Mg₅Pt₄Zn₄ [I4/m, tetragonal]; DFT (r2SCAN); elastic constant C16 1.3 GPa
Y₅In₂Bi [I4/mcm, tetragonal]; DFT (r2SCAN); slope of ln(magnetic moment) vs. ln(volume) 0.05; bulk modulus B 57.0 GPa
ZrTa₂P [Cmcm, orthorhombic]; DFT (r2SCAN); calculated VBM–CBM gap 0.00 eV
VCu₃Au₄ [Pmma, orthorhombic]; DFT (r2SCAN); E_form -0.06 eV atom⁻¹
Li₉Fe₃O₂F₁₄ [P-1, triclinic]; r²SCAN+U; E_form -2.83 eV atom⁻¹
CuGeON [Pmc21]; DFT (r2SCAN); electron effective mass along c 0.48 m0; electron effective mass along the a axis 0.51 m0; electron effective mass along b 0.64 m0
VMnB₄ [I-4m2, tetragonal]; DFT (r2SCAN); V/N 7.8 Å3/atom
CaCuMg₁₄O₁₆ [P4/mmm, tetragonal]; DFT (r2SCAN); band gap pressure coefficient -4.8 meV/GPa; calculated hydrostatic deformation potential of the gap (dE_g/dlnV) 0.77 eV; bulk modulus B 161 GPa